compound, symmetry, system, functional, net spin moment [μB per atom]
CoPt2Cu4(010), Immm, 7.2-Å-thick slab, r2SCAN, 0.34